KNb(BO3)2 (space group R-3); r2SCAN+U, scaled to measurement; energy of Mn⁴⁺'s ²E line from r2SCAN+U 1.81 eV
LiMg5TaO8 (space group Immm), ion: Mn4+; r2SCAN+U, scaled to measurement; energy of Mn⁴⁺'s ²E line from r2SCAN+U 1.86 eV
MgInAlO4 (space group P2/m); r2SCAN+U, scaled to measurement; energy of Mn⁴⁺'s ²E line from r2SCAN+U 1.92 eV
Mg2InNbO6 (space group R3), ion: Mn4+; r2SCAN+U, scaled to measurement; energy of Mn⁴⁺'s ²E line from r2SCAN+U 1.85 eV
dihydroxyaluminum sodium carbonate (space group Imma); r2SCAN+U, scaled to measurement; energy of Mn⁴⁺'s ²E line from r2SCAN+U 1.90 eV
potassium zirconate (space group C2/m); r2SCAN+U, scaled to measurement; energy of Mn⁴⁺'s ²E line from r2SCAN+U 1.98 eV
rubidium zirconate (space group C2/m); r2SCAN+U, scaled to measurement; energy of Mn⁴⁺'s ²E line from r2SCAN+U 2.05 eV
Mg3ZnGaTaO8 (space group R3m), ion: Mn4+; r2SCAN+U, scaled to measurement; energy of Mn⁴⁺'s ²E line from r2SCAN+U 1.87 eV
LiMg3NbO6 (space group C2), ion: Mn4+; r2SCAN+U, scaled to measurement; energy of Mn⁴⁺'s ²E line from r2SCAN+U 1.84 eV